Calculated properties

RPBE gives Si diffusion along the coincidence interface of Rh(111) with N-terminated TiN(111) (matched at 16:13 surface cells, rotated by 13.9°, TiN strained by -0.4% and -0.4%) (remark: the same calculation in r2SCAN missed its lab check; an idealized interface) a diffusion activation energy along [-101], including any defect formation of 1.43 eV, a diffusion activation energy along [1-21], including any defect formation of 1.43 eV, an activation energy difference relative to bulk diffusion, along the easiest direction of -1.19 eV and a Qgb,min − Q_bulk + E_seg of -1.40 eV. RPBE predicts that Sc diffusion in bulk hcp Ru (remark: the same calculation in r2SCAN missed its lab check) has an activation enthalpy of diffusion, including any defect formation enthalpy of 4.46 eV. RPBE gives Si diffusion along the coincidence interface of Cu(111) with Si-terminated 3C-SiC(111) (matched at 13:9 surface cells, rotated by 13.9°, SiC strained by -1.4% and -1.4%) (remark: the same calculation in r2SCAN missed its lab check; an idealized interface) a diffusion activation energy along [-101], including any defect formation of 1.77 eV and a diffusion activation energy along [1-21], including any defect formation of 1.77 eV. RPBE gives F diffusion along the coincidence interface of Cu(111) with β-Si3N4(0001) (matched at 9:1 surface cells, rotated by 0°, Si3N4 strained by -0.3% and -0.3%) (remark: the same calculation in r2SCAN missed its lab check; an idealized interface) a diffusion activation energy along [-101], including any defect formation of 2.35 eV, a diffusion activation energy along [1-21], including any defect formation of 2.35 eV, an activation energy difference relative to bulk diffusion, along the easiest direction of 1.31 eV and a Qgb,min − Q_bulk + E_seg of -1.23 eV.